{"formula": "BiSbS₃", "case": "neutral v_Sb center in a sheet, 20-atom host supercell, chemical potentials taken from the elemental phases", "xc": "GGA-PBE", "formation energy [eV]": 3.05}
{"formula": "GaS (gallium(II) sulfide)", "sg": "R-3m", "case": "neutral v_S center, S-rich limit, 28-atom supercell", "xc": "LDA", "remark": "doubtful: it includes the strain energy of another functional's geometry", "formation energy [eV]": 3.40}
{"formula": "SnGeSSe", "sg": "Pm", "case": "neutral S vacancy (next to 3 Sn), 32-atom cell, from the pure elements", "xc": "PET-OMat-S (machine-learned potential)", "remark": "doubtful: it includes the strain energy of another functional's geometry", "formation energy [eV]": 1.90}
{"formula": "SnGe₂Sb₆S₃Te₉", "sg": "Cm", "case": "neutral Te_Sb center (site 2 of 4), 42-atom host supercell, chemical potentials taken from the elemental phases", "xc": "rVV10", "formation energy [eV]": 1.01}
{"formula": "AuCu3-type lanthanum tristannide", "case": "neutral v_La center, La-rich limit, 32-atom supercell", "xc": "MACE-MPA-0 (machine-learned potential)", "formation energy [eV]": 2.76}
{"formula": "TiAlC2", "sg": "R-3m", "case": "neutral Al-on-Ti antisite, 28-atom cell, from the pure elements", "xc": "optB88-vdW", "remark": "doubtful: it includes the strain energy of another functional's geometry", "formation energy [eV]": 2.67}
{"formula": "WZrC", "sg": "P3m1", "case": "neutral Zr_W center, 27-atom host supercell, chemical potentials taken from the elemental phases", "xc": "r²SCAN", "formation energy [eV]": -0.72}
{"formula": "AlBN₂", "sg": "P3m1", "case": "neutral B_Al center, 36-atom host supercell, chemical potentials taken from the elemental phases", "xc": "GGA-PBEsol", "remark": "doubtful", "formation energy [eV]": -0.02}
{"formula": "HfZrO₄ (HZO)", "sg": "Pban", "case": "neutral v_Zr center, 24-atom host supercell, chemical potentials taken from the elemental phases", "xc": "GGA-PBE", "formation energy [eV]": 15.93}
{"formula": "Ta₂ZrC₃", "sg": "P-3m1", "case": "neutral v_Ta center, 24-atom host supercell, chemical potentials taken from the elemental phases", "xc": "r²SCAN", "formation energy [eV]": 5.62}
{"formula": "Bi₅SbTe₉", "case": "neutral v_Te center (site 5 of 9) in a sheet, 30-atom host supercell, chemical potentials taken from the elemental phases", "xc": "rev-vdW-DF2", "remark": "doubtful: it includes the strain energy of another functional's geometry", "formation energy [eV]": 1.38}
{"formula": "α-quartz GeO2", "sg": "P3221", "case": "neutral O vacancy, 27-atom cell, Ge-rich", "xc": "PBEsol+D3(BJ)", "remark": "doubtful: it includes the strain energy of another functional's geometry", "formation energy [eV]": 0.71}
{"formula": "MnFe2Ge", "sg": "R-3m", "case": "neutral Ge-on-Mn antisite, 32-atom cell, from the pure elements", "xc": "PET-OMat-S (machine-learned potential)", "formation energy [eV]": 0.63}
{"formula": "Ga₃In₄As₄Sb₃", "sg": "P1", "case": "neutral v_Ga center (site 2 of 3), 28-atom host supercell, chemical potentials taken from the elemental phases", "xc": "SCAN", "remark": "doubtful: it includes the strain energy of another functional's geometry", "formation energy [eV]": 2.67}
{"formula": "MoPAs", "sg": "Cm", "case": "neutral Moᵢ center, 36-atom host supercell, chemical potentials taken from the elemental phases", "xc": "GGA-PBEsol", "formation energy [eV]": 3.08}
{"formula": "Sc3InAl2Sb6", "sg": "P4mm", "case": "neutral Al-on-In antisite, 48-atom cell, from the pure elements", "xc": "GGA-PBEsol", "remark": "doubtful: it includes the strain energy of another functional's geometry", "formation energy [eV]": 0.01}
{"formula": "AlGa₆As₆Sb", "sg": "P1", "case": "neutral v_Ga center (site 2 of 6), 28-atom host supercell, chemical potentials taken from the elemental phases", "xc": "GGA-PBE", "remark": "doubtful: it includes the strain energy of another functional's geometry", "formation energy [eV]": 2.83}
{"formula": "Ga₃In₄As₇", "sg": "P1", "case": "neutral In_Ga center (site 2 of 2), 28-atom host supercell, chemical potentials taken from the elemental phases", "xc": "GGA-PBE", "remark": "doubtful: it includes the strain energy of another functional's geometry", "formation energy [eV]": 0.47}
{"formula": "Li₂K₄AsP", "sg": "Amm2", "case": "neutral v_Li center, biaxially strained by -3% in the (001) plane (ordered-cell indices), supercell of 32 atoms, chemical potentials of the pure elements", "xc": "GGA-PBE", "formation energy [eV]": 1.59}
{"formula": "Nb₂Ti₃CN₄", "sg": "Cm", "case": "neutral v_N center (site 3 of 4), 30-atom host supercell, chemical potentials taken from the elemental phases", "xc": "r²SCAN", "formation energy [eV]": 2.73}
{"formula": "Suzuki-type VLi₆Cl₈", "case": "neutral Va_Cl center (6-fold site), 30-atom host supercell, chemical potentials taken from the elemental phases", "xc": "PET-OMat-S (machine-learned potential)", "formation energy [eV]": 4.71}
{"formula": "Ta3Al5", "sg": "Pmmm", "case": "neutral Ta vacancy (next to 10 Al and 2 Ta), 32-atom cell, Ta-rich", "xc": "GGA-PBEsol", "formation energy [eV]": 1.05}
{"formula": "Ti₅ZrN₆", "sg": "C2/m", "case": "neutral v_N center (next to 6 Ti), 24-atom host supercell, chemical potentials taken from the elemental phases", "xc": "GGA-PBE", "formation energy [eV]": 2.47}
{"formula": "SiO₂ (silicon dioxide)", "sg": "P1", "case": "neutral v_O center (site 8 of 8), O-rich limit, 24-atom supercell", "xc": "r²SCAN", "formation energy [eV]": 5.96}
{"formula": "Zn4Te3S", "sg": "P-43m", "case": "neutral S interstitial, 32-atom cell, from the pure elements", "xc": "GGA-PBE", "remark": "doubtful: it includes the strain energy of another functional's geometry", "formation energy [eV]": 1.36}
{"formula": "α-tin(II) sulfide", "case": "neutral Sn_S center, S-rich limit, 32-atom supercell", "xc": "PET-OMat-S (machine-learned potential)", "remark": "doubtful: it includes the strain energy of another functional's geometry", "formation energy [eV]": 3.22}
{"formula": "Ti₅Ge₃", "sg": "P6₃/mcm", "case": "neutral Hᵢ center, Ti-rich limit, 32-atom supercell", "xc": "PET-MAD-S 1.6 (machine-learned potential)", "formation energy [eV]": -0.57}
{"formula": "TiMg₂GeO₆", "sg": "R3", "case": "neutral Oᵢ center, 40-atom host supercell, chemical potentials taken from the elemental phases", "xc": "GGA-PBE", "formation energy [eV]": 1.83}
{"formula": "4H-silicon carbide", "case": "neutral C_Si center (site 2 of 2), 32-atom supercell at -0.75% equibiaxial strain parallel to (0001), C-rich growth conditions", "xc": "LDA", "remark": "doubtful: it includes the strain energy of another functional's geometry", "formation energy [eV]": 3.71}
{"formula": "Mo₃WS₈", "sg": "Pmm2", "case": "neutral v_Mo center (site 2 of 3), 24-atom host supercell, chemical potentials taken from the elemental phases", "xc": "MACE-MPA-0+D3(BJ) (machine-learned potential)", "formation energy [eV]": 5.17}
{"formula": "MgCdS2", "sg": "R-3m", "case": "neutral S vacancy, 28-atom cell, from the pure elements", "xc": "PBE+D4", "remark": "doubtful: it includes the strain energy of another functional's geometry", "formation energy [eV]": 2.86}
{"formula": "AlGaInP₃", "sg": "P3m1", "case": "neutral Ga_P center (next to 1 Al and 3 Ga), 24-atom host supercell, chemical potentials taken from the elemental phases", "xc": "GGA-PBEsol", "remark": "doubtful: it includes the strain energy of another functional's geometry", "formation energy [eV]": 2.27}